GaBeLiCl₄ (P2₁/m) / HSE / calculated Eg: 4.9 eV
Li2Np2VS6 (C2/m) / r²SCAN / calculated Eg: 0.4 eV
C₁₄H₁₉BrO₄ (P2₁) / HSE / calculated Eg: 5.2 eV
Na2SrCeTe4 (P2/m) / r2SCAN+rVV10 / calculated Eg: 0.6 eV
GaIn₈Ag₂ (C2/m) / r²SCAN / calculated Eg: 0.0 eV
Cs2Ag2MnBr6 (R-3m) / r2SCAN+U+rVV10 / calculated Eg: 2.1 eV
CaCrF6 (Fm-3m) / HSE / calculated Eg: 3.2 eV
RuNi₂Na₃O₆ (C2/m) / HSE / calculated Eg: 1.9 eV